* Y5Cu2Sb in I4/mcm: DFT (r2SCAN) electrons outside the atoms per formula unit 0.28
* Ba6Ag2S in P21/c: DFT (r2SCAN) electrons outside the atoms per formula unit 0.21